* scandium tungsten oxide Sc6WO12 (space group #148), interstitial Sc: HSE (remark: further charges may be stable) (3+/2+) thermodynamic transition level above the valence band edge 3.60 eV, (3+/2+) thermodynamic transition level below the conduction band edge 1.06 eV, (2+/1+) thermodynamic transition level above the valence band edge 3.88 eV, (2+/1+) thermodynamic transition level below the conduction band edge 0.78 eV
* InAsSe (space group #62), As vacancy: r2SCAN+rVV10 with HSE06 band edges (0/1-) thermodynamic transition level above the valence band edge 0.05 eV, (0/1-) thermodynamic transition level below the conduction band edge 1.20 eV
* ordered Cd0.5Zn0.5Te (space group #8), In incorporated on the Cd sublattice, at (0, 0, 0), Wyckoff 2a: DD-RSH-CAM (remark: further charges may be stable) (1+/1-) thermodynamic transition level above the valence band edge 2.00 eV, (1+/1-) thermodynamic transition level below the conduction band edge 0.26 eV
* argyrodite-type Ag7TaS6 (space group #7), W incorporated on the Ta sublattice: HSE (remark: further charges may be stable) (1+/0) thermodynamic transition level above the valence band edge 1.17 eV, (1+/0) thermodynamic transition level below the conduction band edge 0.52 eV